Computed values

HfTaSSe3 (Pm), sheet, 1 layer / LDA / density of states N(E) averaged over approximately E$_{F}$ ± 0.2 eV: 0.366 states/eV per atom
AgCu2Sn4, (10-11) film, about 7 Å thick (on the ordered crystal's own axes) / HSE06 / density of states N(E) averaged over approximately E$_{F}$ ± 0.2 eV: 0.314 states/eV per atom
Pd5Ag3 (Fmmm), (110) surface, 11.4 Å film / HSE06 / density of states N(E) averaged over approximately E$_{F}$ ± 0.2 eV: 0.401 states/eV per atom
iron cyanamide (P6$_{3}$/mmc), (11$\bar{2}$0) surface, film thickness 4.6 Å / r²SCAN (remark: not the ground state; doubtful: the run may have ended in a false, metastable or unconverged electronic or spin state) / density of states N(E) averaged over approximately E$_{F}$ ± 0.2 eV: 0.221 states/eV per atom / spin polarisation near the Fermi level: -100 %
Ir3 La1 Mg3 Y2 (Amm2), (010) surface, film thickness 6.3 Å / r²SCAN / density of states N(E) averaged over approximately E$_{F}$ ± 0.2 eV: 0.516 states/eV per atom
Cu1 Fe1 Pd3 (Cmcm) / vdW-DF-C09 / density of states N(E) averaged over approximately E$_{F}$ ± 0.2 eV: 0.548 states/eV per atom / spin polarisation near the Fermi level: -48.94 % / maximum local spin moment: 3.280 μB
Cd2 Th1 (P6/mmm) / HSE06 (remark: doubtful) / density of states N(E) averaged over approximately E$_{F}$ ± 0.2 eV: 0.720 states/eV per atom / average Fermi velocity: 4.928 10⁵ m/s
Cu1 Rh4 (R$\bar{3}$m) / GGA-PBEsol / density of states N(E) averaged over approximately E$_{F}$ ± 0.2 eV: 1.175 states/eV per atom / shear modulus (VRH average): 139.2 GPa / Young's modulus (Voigt–Reuss–Hill average): 355.3 GPa / second-order elastic constant C$_{11}$: 494.9 GPa / second-order elastic constant C$_{12}$: 168.6 GPa / second-order elastic constant C$_{13}$: 143.9 GPa